- CdKFBr₂ [P2₁/m, No. 11]: r2SCAN meta-GGA mean atomic volume 28.6 Å3/atom